{"formula": "fluorinated β-Ga2O3(010), θ(F) = 11.6 nm⁻²", "case": "reaction Ga(NH3)* + 3 F* → Ga vacancy + GaF3(NH3)(g) at a top Ga atom (originally bonded to 3 F and 2 O), A = 1.37 nm² per surface cell", "xc": "HSE06-D3(BJ)//r²SCAN+rVV10", "remark": "not checked against measurements; the surface is metastable, as it has a lower form", "energy cost of releasing the etch product from the surface into the gas phase [eV]": 4.86}
{"formula": "F-terminated α-Al2O3(0001) (15.3 F/nm²)", "case": "reaction Al(OCH3)3* → Al vacancy + Al(OCH3)3(g) at a top Al atom (originally bonded to 3 O and 3 F), A = 1.37 nm² per surface cell", "xc": "HSE06-D3(BJ)//r²SCAN+rVV10", "remark": "not checked against measurements; a state may be metastable", "energy cost of releasing the etch product from the surface into the gas phase [eV]": 5.37}
{"formula": "NiCl2 (10-14)", "case": "reaction Ni(DME)* + 2 Cl* → Ni vacancy + NiCl2(DME)(g) (DME = 1,2-dimethoxyethane) at a top Ni atom (originally bonded to 5 Cl), A = 1.44 nm² per surface cell", "xc": "RPBE//r²SCAN+rVV10", "remark": "not checked against measurements", "energy cost of releasing the etch product from the surface into the gas phase [eV]": 0.72}
{"formula": "F-terminated m-ZrO2(-111) (18.0 F nm⁻²)", "case": "reaction Zr(CH3)2* + 2 F* → Zr vacancy + ZrF2(CH3)2(g) at a top Zr atom (originally bonded to already come out onto the surface, 6.4 Å from its site, and has 6 F), rebuilt surface, 1.33 nm² simulation cell", "xc": "r²SCAN+rVV10", "remark": "not checked against measurements; includes a rearrangement of the surface; the surface has many rebuilt forms, and lower ones may exist; the surface is metastable, as it has a lower form", "energy cost of releasing the etch product from the surface into the gas phase [eV]": 2.26}
{"formula": "ZnF2 (110)", "case": "reaction Zn(TMEDA)* + 2 F* → Zn vacancy + ZnF2(TMEDA)(g) (TMEDA = tetramethylethylenediamine) at a top Zn atom (originally bonded to 5 F), A = 1.65 nm² per surface cell", "xc": "r²SCAN+rVV10", "remark": "not checked against measurements", "energy cost of releasing the etch product from the surface into the gas phase [eV]": 4.82}
{"formula": "LiF (100)", "case": "reaction LiH* → Li vacancy + LiH(g) at a top Li atom (originally bonded to 5 F), A = 1.18 nm² per surface cell", "xc": "rev-vdW-DF2//r²SCAN+rVV10", "remark": "not checked against measurements", "energy cost of releasing the etch product from the surface into the gas phase [eV]": 3.36}
{"formula": "GaF3(01-12) surface at a six-coordinate site", "case": "reaction Ga(acac)* + 2 F* → Ga vacancy + GaF2(acac)(g) at a top Ga atom (originally bonded to 6 F), A = 2.01 nm² per surface cell", "xc": "HSE06-D3(BJ)//r²SCAN+rVV10", "remark": "not checked against measurements", "energy cost of releasing the etch product from the surface into the gas phase [eV]": 4.20}
{"formula": "CuCl2 (001)", "case": "reaction Cu(CO)* + 2 Cl* → Cu vacancy + CuCl2(CO)(g) at a top Cu atom (originally bonded to 4 Cl), A = 1.67 nm² per surface cell", "xc": "HSE06-D3(BJ)//r²SCAN+rVV10", "remark": "not checked against measurements; a lower magnetic state may exist; an electron also moves, which the equation doesn't show; its electronic state is in doubt", "energy cost of releasing the etch product from the surface into the gas phase [eV]": 1.58}